Relaxed structures from a DFT study of these cases:
- perovskite BaTiO3 with 2 Na for Ba and 2 Ta for Ti in 8 formula units; one quasi-random cell, stress-free
- perovskite NaTaO3; stress-free

They can include metastable forms, forms that only their symmetry keeps from distorting, and reference structures, such as a clean host or a free molecule. Many lattices were held, and may come from another functional. Learned potentials proposed many of the starting structures, and made any amorphous part.

A crystal, started in the perovskite structure (Ba3NaTaTi3O12), relaxed in PBEsol with the lattice free:
{"group": "Cm", "cell": {"a": 11.213, "b": 11.251, "c": 4.011, "beta": 90.09}, "sites": [["Ba", "2a", 0.4921, 0, 0.9971], ["Ba", "4b", 0.2481, 0.2432, 0.9967], ["Na", "2a", 0.008, 0, 0.0396], ["O", "2a", 0.2495, 0, 0.9751], ["O", "2a", 0.2513, 0.5, 0.9854], ["O", "4b", 0.0015, 0.2494, 0.9717], ["O", "4b", 0.1272, 0.1251, 0.48], ["O", "4b", 0.1278, 0.3751, 0.4833], ["O", "4b", 0.3759, 0.3749, 0.4792], ["O", "4b", 0.3784, 0.1283, 0.4835], ["Ta", "2a", 0.2548, 0.5, 0.4939], ["Ti", "2a", 0.2341, 0, 0.5096], ["Ti", "4b", 0.4958, 0.2503, 0.5187]]}

A crystal, started in the perovskite structure (Ba3NaTaTi3O12), relaxed in r2SCAN+rVV10 with the lattice free:
{"group": "Cm", "cell": {"a": 11.237, "b": 11.276, "c": 4.018, "beta": 90.1}, "sites": [["Ba", "2a", 0.4924, 0, 0.9963], ["Ba", "4b", 0.2483, 0.2435, 0.9959], ["Na", "2a", 0.0074, 0, 0.0442], ["O", "2a", 0.2485, 0, 0.9741], ["O", "2a", 0.2523, 0.5, 0.9854], ["O", "4b", 0.0015, 0.2484, 0.9707], ["O", "4b", 0.1265, 0.1245, 0.479], ["O", "4b", 0.1285, 0.3753, 0.4842], ["O", "4b", 0.3764, 0.3756, 0.4791], ["O", "4b", 0.3786, 0.129, 0.4839], ["Ta", "2a", 0.2552, 0.5, 0.4944], ["Ti", "2a", 0.233, 0, 0.5096], ["Ti", "4b", 0.4957, 0.2512, 0.5187]]}

A crystal, started in the perovskite structure (Ba3NaTaTi3O12), relaxed in LDA with the lattice free:
{"group": "Cm", "cell": {"a": 11.105, "b": 11.152, "c": 3.972, "beta": 90.01}, "sites": [["Ba", "2a", 0.0079, 0.5, 0.9961], ["Ba", "4b", 0.2514, 0.2569, 0.9954], ["Na", "2a", 0.4888, 0.5, 0.0492], ["O", "2a", 0.2495, 0, 0.985], ["O", "2a", 0.2516, 0.5, 0.9778], ["O", "4b", 0.123, 0.3727, 0.4843], ["O", "4b", 0.1242, 0.1257, 0.4771], ["O", "4b", 0.3731, 0.1252, 0.4828], ["O", "4b", 0.3736, 0.3745, 0.4797], ["O", "4b", 0.4988, 0.2502, 0.9741], ["Ta", "2a", 0.2448, 0, 0.4922], ["Ti", "2a", 0.2638, 0.5, 0.5078], ["Ti", "4b", 0.0028, 0.2493, 0.5159]]}
